With HISS, we obtain for substitutional Ga on an Hf site near the amorphous HfO$_{2}$/amorphous InGa$_{3}$Zn$_{2}$O$_{8}$ interface (6-coordinated site (all O) in amorphous HfO$_{2}$, 0.8 Å away from interface 2) (remark: one site in one model; involves a charge at which the stack's own anions bond to each other; the same calculation in HSE06 missed its lab check) a (+1/-1) charge transition level above the a-InGa$_{3}$Zn$_{2}$O$_{8}$ VBM of 1.81 eV. Calculations on an oxygen substitutional on arsenic paired with a hydrogen interstitial in zinc-blende aluminium arsenide (F$\bar{4}$3m) (charge +2, atom: O with 1 H at 0.98 Å and 2 Al at 1.93 Å, part of the defect) with DFT (r2SCAN) yield a QTAIM atomic charge of O in the ground state of -1.52 e. Calculations on a fluorine substitutional on oxygen paired with a hydrogen interstitial in hafnium zirconate (Pc) (O site, CN = 1 Hf + 2 Zr, ⟨d⟩ = 2.11 Å, M = 0 μB (q = +2) and 1 μB (q = +1)) with DFT (r2SCAN) (remark: one charge is never the lowest (negative U); the pair isn't bound at some charges; the host also self-traps holes; such energies were too low in their lab check) yield a vertical emission energy for radiative capture of a hole by the defect in charge state +1 of 3.50 eV. With HSE06 at r²SCAN's lattice, we obtain for a carbon substitutional on aluminum paired with a vacant aluminum site in alpha-aluminum(III) oxide (R$\bar{3}$c) (charge +2, C1 but nearly C3 symmetry, local vibrational mode: the 3rd highest of 3, mostly of atoms other than the defect's C) (remark: its lab check passed, but had no case like this; the ground state's spin is unsure) a vibrational frequency in the harmonic approximation of 1120 cm-1.